DFT results

Crystal, System, Theory, Remark, Result
H-terminated 4H-SiC(0001) (one H per surface Si), "O atom (in OH; bonded to H, and to Si of the surface; donating an H bond to O) of reacted O3 (split into OH (with H from the slab, on Si) and HO2 (with H from the slab, on Si)), coverage 1.02 × 10¹⁴ cm⁻²", PBEsol ΔSCF on r²SCAN+rVV10 geometries, other products may be lower, BE(O 1s) relative to E_vac of the surface prior to adsorption (single-line experimental calibration) 536.90 eV
"dried a-SiO2 with strained, exposed Si atoms and 1.4 free OH groups per nm²", "O atom (in CH3O; bonded to C, and to Si of the surface; accepting an H bond from O) of reacted Hf(OMe)4 (split into C3H9HfO3 (on O and Si) and CH3O (on Si)), coverage 0.69 × 10¹⁴ cm⁻²", r²SCAN ΔSCF on r²SCAN+rVV10 geometries, "its lab check passed, but had no case like this; one small patch, and a learned potential made the glass; the surface is metastable, as it has a lower form; other products may be lower", BE(O 1s) relative to E_vac of the surface prior to adsorption (single-line experimental calibration) 537.99 eV; ΔBE(O 1s) vs. the substrate peak -0.18 eV; initial-state component of the O 1s binding energy shift with respect to the substrate line -0.24 eV; final-state contribution to the O 1s core-level shift relative to the substrate peak 0.06 eV
non-crystalline Al2O3 carrying 7.2 OH per nm² of surface, "surface O atom (bonded to H and Al, and to Si of the adsorbate; 0.2 Å below the adsorbate-free surface's top heavy atom) beside intact adsorbed SiH2Cl2, coverage 0.90 × 10¹⁴ cm⁻²", r²SCAN ΔSCF on r²SCAN+rVV10 geometries, "its lab check passed, but had no case like this; one small patch, and a learned potential made the glass; the surface is metastable, as it has a lower form; a bond of the surface opens", BE(O 1s) relative to E_vac of the surface prior to adsorption (single-line experimental calibration) 538.39 eV; ΔBE(O 1s) vs. the substrate peak 2.36 eV; initial-state component of the O 1s binding energy shift with respect to the substrate line 1.58 eV; final-state contribution to the O 1s core-level shift relative to the substrate peak 0.78 eV
non-crystalline InGaZnO4 carrying 6.9 OH per nm² of surface, "O atom (in AlClHO; bonded to H and Al, and to Zn of the surface) of the adsorbed product of the step O-AlMeCl* + H2O → O-AlCl(OH)* + CH4 (earlier: AlMe2Cl monomer binds at O-H and loses Me as CH4), coverage 0.86 × 10¹⁴ cm⁻²", HSE06 ΔSCF on r²SCAN+rVV10 geometries, "its lab check passed, but had no case like this; one small patch, and a learned potential made the glass; the surface is metastable, as it has a lower form; the product may have lower forms", BE(O 1s) relative to E_vac of the surface prior to adsorption (single-line experimental calibration) 537.20 eV; ΔBE(O 1s) vs. the substrate peak 2.66 eV
Mo(110)-(2×1) with 0.5 ML of O in threefold hollow sites, "surface O atom (bonded to 3 Mo, and to Ga of the adsorbate; 0.2 Å above the adsorbate-free surface's top heavy atom; one of 2 alike) beside reacted GaMe3 (split into C2H6Ga (on O) and CH3 (on Mo)), coverage 0.89 × 10¹⁴ cm⁻²", PBEsol ΔSCF on r²SCAN+rVV10 geometries, "its lab check passed, but had no case like this; other products may be lower", "O 1s core-level binding energy (CLBE, Fermi-level reference, aligned to one measured peak) 530.92 eV"
bare Ru(0001) slab, "O atom (in C4O4W; bonded to C, and to Ru of the surface; one of 2 alike) of the adsorbed product of the step W(CO)5* → W(CO)4* + CO* (earlier: W(CO)6 dissociates at its bond to CO), coverage 0.99 × 10¹⁴ cm⁻²", PBEsol ΔSCF on r²SCAN+rVV10 geometries, "its lab check passed, but had no case like this; the product may have lower forms", "O 1s core-level binding energy (CLBE, Fermi-level reference, aligned to one measured peak) 531.13 eV"
(-111)-oriented monoclinic ZrO2 after surface hydroxylation (4.5 × 10¹⁴ OH/cm² in bridging sites), "surface O atom (bonded to 2 H and Zr; donating an H bond to Cl; 0.9 Å above the adsorbate-free surface's top heavy atom) beside reacted HCl (split into Cl (on Zr) and H (on O)), coverage 0.75 × 10¹⁴ cm⁻²", HSE06 ΔSCF on r²SCAN+rVV10 geometries, "its lab check passed, but had no case like this; other products may be lower", BE(O 1s) relative to E_vac of the surface prior to adsorption (single-line experimental calibration) 538.44 eV; ΔBE(O 1s) vs. the substrate peak 3.81 eV
Ir(111)-(2×2) with 0.25 ML of O in fcc sites, "surface O atom (bonded to Ir, and to C of the adsorbate; 0.8 Å above the adsorbate-free surface's top heavy atom) beside reacted CH2 (split into CH (on Ir and O) and H (on Ir)), coverage 0.98 × 10¹⁴ cm⁻²", r²SCAN ΔSCF on r²SCAN+rVV10 geometries, other products may be lower, "O 1s core-level binding energy (CLBE, Fermi-level reference, aligned to one measured peak) 530.92 eV"
"silicon (100) surface (2×1) whose dimers each carry one hydrogen atom and one OH group, with all the groups on the same side of the row", "surface O atom (bonded to H and Si, and to Hf of the adsorbate; 0.1 Å below the adsorbate-free surface's top heavy atom) beside intact adsorbed Hf(OMe)4, coverage 0.85 × 10¹⁴ cm⁻²", r²SCAN ΔSCF on r²SCAN+rVV10 geometries, "its lab check passed, but had no case like this", BE(O 1s) relative to E_vac of the surface prior to adsorption (single-line experimental calibration) 537.40 eV
monoclinic HfO2(-111) hydroxylated to 2.3 bridged and 2.3 terminal OH groups/nm², "surface O atom (bonded to 2 Hf, and to Hf of the adsorbate; 0.6 Å below the adsorbate-free surface's top heavy atom) beside intact adsorbed HfI4, coverage 0.76 × 10¹⁴ cm⁻²", r²SCAN ΔSCF on r²SCAN+rVV10 geometries, "its lab check passed, but had no case like this; at best metastable, as a reacted form is lower; a bond of the surface opens", BE(O 1s) relative to E_vac of the surface prior to adsorption (single-line experimental calibration) 535.85 eV; ΔBE(O 1s) vs. the substrate peak 0.65 eV; initial-state component of the O 1s binding energy shift with respect to the substrate line 0.73 eV; final-state contribution to the O 1s core-level shift relative to the substrate peak -0.08 eV
surface-fluorinated bixbyite In2O3(111) (3.4 F_br/nm²), surface O atom (bonded to 4 In; 2.2 Å below the surface's top heavy atom; one of 3 alike), r²SCAN ΔSCF on r²SCAN+rVV10 geometries, "its lab check passed, but had no case like this", binding energy E_b of the oxygen 1s level with respect to the vacuum level on a scale anchored to one measured peak 535.10 eV; ΔBE(O 1s) vs. the substrate peak -0.29 eV; initial-state component of the O 1s binding energy shift with respect to the substrate line -0.46 eV; final-state contribution to the O 1s core-level shift relative to the substrate peak 0.17 eV
GeO2/Ge(001) structure after nitridation, mean line of the regular O atoms inside the amorphous GeO2 in a stack, r²SCAN ΔSCF on HSE06 geometries, one small model of the interface, "XPS binding energy of O 1s from the germanium valence-band edge, calibrated to a single measured peak 531.48 eV"
bare W(110) slab, "O atom (bonded to 3 W of the surface) of reacted MoOCl4 (split into Cl2Mo (on W), O (on W) and 2 × Cl (on W)), coverage 0.88 × 10¹⁴ cm⁻²", PBEsol ΔSCF on r²SCAN+rVV10 geometries, "its lab check passed, but had no case like this; other products may be lower", "O 1s core-level binding energy (CLBE, Fermi-level reference, aligned to one measured peak) 530.80 eV"
pristine MgO(100), "O atom (bonded to Mo, and to Mg of the surface; O-Mo 1.72 Å, O-surface Mg 2.13 Å) of intact adsorbed MoO2Cl2, coverage 0.71 × 10¹⁴ cm⁻²", HSE06 ΔSCF on r²SCAN+rVV10 geometries, "its lab check passed, but had no case like this; a bond of the surface opens; less sure, as electrons probably drifted into a level that the hole pulls down", BE(O 1s) relative to E_vac of the surface prior to adsorption (single-line experimental calibration) 535.37 eV; ΔBE(O 1s) vs. the substrate peak 1.68 eV
bare Cu(111) slab, "O atom (in MoO2; bonded to Mo, and to Cu of the surface) of the adsorbed product of the step MoO2Cl* → MoO2* + Cl* (earlier: MoO2Cl2 dissociates at its bond to Cl), coverage 1.14 × 10¹⁴ cm⁻²", PBEsol ΔSCF on r²SCAN+rVV10 geometries, "its lab check passed, but had no case like this; the product may have lower forms", "O 1s core-level binding energy (CLBE, Fermi-level reference, aligned to one measured peak) 529.71 eV"
gaseous tris(acetylacetonato)indium (In(acac)3), "O atom (bonded to C and In; one of 6 alike), gas phase, single molecule", PBEsol ΔSCF on r²SCAN+rVV10 geometries, "its lab check passed, but lacked some of these elements", binding energy E_b of the oxygen 1s level with respect to the vacuum level on a scale anchored to one measured peak 536.86 eV; O 1s binding energy shift relative to O bonded to 2 H in gas-phase H2O -3.04 eV
bare Rh(111) slab, "O atom (in C4MoO4; bonded to C; O-C 1.17 Å) of reacted Mo(CO)6 (split into C4MoO4 (on Rh) and 2 × CO (on Rh)), coverage 1.01 × 10¹⁴ cm⁻²", r²SCAN ΔSCF on r²SCAN+rVV10 geometries, "its lab check passed, but had no case like this; other products may be lower", "O 1s core-level binding energy (CLBE, Fermi-level reference, aligned to one measured peak) 530.96 eV"
"O-terminated TiN(111) (1 ML of O on the sites of the next N layer, with H on one third of the O atoms)", surface O atom (bonded to H and 3 Ti; level with the surface's top heavy atom; one of 4 alike), r²SCAN ΔSCF on r²SCAN+rVV10 geometries, "its lab check passed, but had no case like this; an idealized termination", "O 1s core-level binding energy (CLBE, Fermi-level reference, aligned to one measured peak) 532.67 eV"